Calculated properties

| Formula | Symmetry | Functional | Average electron effective mass [m0] |
|---|---|---|---|
| RbKAgSb | Ama2 | DFT-r2SCAN | 0.45 |